Computed values

When a surface Ni atom (bonded to 4 Si, and to 2 C of the adsorbate; 0.3 Å above the adsorbate-free surface's top heavy atom) beside intact adsorbed pyrrole on clean (010) face of orthorhombic NiSi (Pnma, shortest axis b) (adsorbed at an areal density of 0.89/nm²) is calculated with r²SCAN ΔSCF on r²SCAN+rVV10 geometries (remark: its lab check passed, but had no case like this; the thin slab distorts; the surface is metastable, as it has a lower form), the Ni 2p3/2 relative binding energy (substrate line set to zero) is -0.49 eV, the initial-state component of the Ni 2p3/2 binding energy shift with respect to the substrate line is -0.56 eV and the Ni 2p3/2 final-state shift vs. the substrate line is 0.07 eV.